compound; space group; case; functional; remark; result
R8 Sn; R3̄, #148; -; RPBE+D3; -; DOS within ~0.2 eV of E_F 0.193 states/eV per atom
LiC6; P6/mmm; (10-10) surface, 11.2 Å film; DFT (r2SCAN); -; DOS within ~0.2 eV of E_F 0.255 states/eV per atom
cesium lithium sulfide CsLiS; P6₃/mmc, #194; -; PET-OMAD-S (machine-learned potential); -; E_f -1.17 eV atom⁻¹
iron cobalt nickel boride FeCoNi₄B₆; Cm, #8; -; PET-OMat-S (machine-learned potential); -; E_f -0.27 eV atom⁻¹
GeO₈SiSn₂; Imm2, #44; -; DFT-PBEsol; -; average distance from Si to its 6 nearest neighbors 1.842 Å
indium gallium aluminum arsenide InGa₂Al₂As₅; Cm, #8; neutral As vacancy (next to 1 Ga and 3 In), supercell size: 30 atoms; LAK; doubtful; "net spin magnetization integrated over the cell 0.111 μ_B; largest on-site spin moment 0.019 μ_B"
PtNi3Si4; Pm; -; DFT (r2SCAN); -; DOS within ~0.4 eV of E_F 0.281 states/eV per atom
CuAl3; C2/m; neutral Al-on-Cu antisite, 48-atom cell; DFT-PBEsol; -; DOS within ~0.4 eV of E_F 0.333 states/eV per atom
barium yttrium tantalum oxide Ba₂YTaO₆; Fm3̄m, #225; (110)-oriented surface, 6.0 Å thin film; MACE-MPA-0 (machine-learned potential); -; γ_surf 1.22 J m-2
hafnium tin oxide HfSnO₄; Cmmm, #65; (100)-oriented surface, 13.6 Å thin film; DFT (LDA); -; VBM depth below vacuum 7.84 eV
sodium lithium yttrium selenide NaLiY₂Se₄; C2/m, #12; (010)-oriented surface, 8.1 Å thin film; MACE-MPA-0 (machine-learned potential); -; γ_surf 0.67 J m-2
ordered GaP₀.₅As₀.₅; R3m, #160; (112̄0)-oriented surface, 9.7 Å thin film; DFT-PBE; -; E_vac − E_CBM 4.13 eV